DFT results

Compound; Space group; System; Method; Remark; E_surf [J m-2]
tetragonal AlFe2W(110); #123; slab thickness = 16.1 Å; optB86b-vdW; doubtful: it includes the strain energy of another functional's geometry; 2.68
hexagonal GaHf4GeC2(11-20); #187; slab thickness = 8.2 Å; HISS; doubtful: it includes the strain energy of another functional's geometry; 2.49
tetragonal Sn3RuSr(100); #107; slab thickness = 4.8 Å; r2SCAN; -; 0.79
tetragonal Cr2La3N6(101); #139; slab thickness = 3.7 Å; PET-OMat-S (machine-learned potential); -; 0.92
cubic AlY3(111); #221; slab thickness = 8.2 Å; HSE06; doubtful: it includes the strain energy of another functional's geometry; 1.01
cubic SnCoTcTi(110); #216; slab thickness = 4.3 Å; AM05; doubtful: it includes the strain energy of another functional's geometry; 2.07
rhombohedral HgNa2K2As2(11-20); #166; slab thickness = 13.3 Å; BLYP; doubtful: it includes the strain energy of another functional's geometry; 0.27
tetragonal AgSr4(001); #87; slab thickness = 4.0 Å; rev-vdW-DF2; doubtful: it includes the strain energy of another functional's geometry; 0.50
MoPt5Cu4; P4/mmm; (110) surface, 5.8 Å film; HSE06; doubtful: it includes the strain energy of another functional's geometry; 2.08
Ba3Mg2; P4/mmm; (110) surface, 9.1 Å film; PET-OMAD-S (machine-learned potential); -; 0.30
TiW4; I4/m; (101) surface, 8.6 Å film; r2SCAN; -; 3.64
V2Mn3CoSi2; R3m; (11-20) surface, 9.9 Å film; r²SCAN+rVV10; doubtful: it includes the strain energy of another functional's geometry; 2.77
tetragonal Au4Sc(001); #87; slab thickness = 4.0 Å; r2SCAN; -; 1.34
trigonal AgYSe2(11-20); #164; slab thickness = 16.1 Å; PBEsol; -; 0.68
tetragonal AlPtLaSi2(100); #107; slab thickness = 10.9 Å; PBEsol; -; 1.18
tetragonal PdSrP(100); #109; slab thickness = 8.4 Å; r2SCAN; -; 1.08
Ti5VRh6; Immm; (001) surface, 6.0 Å film; HSE06; doubtful: it includes the strain energy of another functional's geometry; 2.33
tetragonal RbCl2(100); #139; slab thickness = 6.7 Å; r²SCAN+SOC; doubtful: it includes the strain energy of another functional's geometry; 0.28
hexagonal AlAuCa(10-10); #189; slab thickness = 6.2 Å; PBEsol; -; 0.98
tetragonal Pd8Mn(110); #139; slab thickness = 11.6 Å; mBEEF; doubtful: it includes the strain energy of another functional's geometry; 1.42
tetragonal Ni2DyGe2(100); #139; slab thickness = 8.1 Å; PBEsol; -; 1.60
tetragonal CuTiHf(110); #129; slab thickness = 8.6 Å; r²SCAN+rVV10; -; 2.32
M-type GdTaO4; C2/c; (010) surface, 11.0 Å film; CHGNet 0.3.0 (machine-learned potential); -; 0.94
MnP-type IrSi(110); -; slab thickness = 5.6 Å; r²SCAN+D3(BJ); doubtful: it includes the strain energy of another functional's geometry; 2.68
tetragonal Sr2Sb2Te(101); #139; slab thickness = 8.3 Å; HISS; doubtful: it includes the strain energy of another functional's geometry; 0.33
rhombohedral Sn4Ti6Y(10-11); #166; slab thickness = 9.6 Å; HSE06; doubtful: it includes the strain energy of another functional's geometry; 1.65
tetragonal Pt2Co(001); #141; slab thickness = 22.9 Å; HSE06; doubtful: it includes the strain energy of another functional's geometry; 2.19
orthorhombic CuIrLaCa(110); #38; slab thickness = 8.6 Å; PBEsol; -; 0.94
trigonal Ta2C(10-10); #162; slab thickness = 17.1 Å; PBEsol; -; 3.66
monoclinic Mo10Ta(110); #12; slab thickness = 8.3 Å; EAM (force field); -; 2.60
tetragonal Pt5Fe4(110); #139; slab thickness = 5.7 Å; MEAM (force field); -; 2.49
tetragonal PtFe3(100); #139; slab thickness = 7.3 Å; MEAM (force field); -; 2.69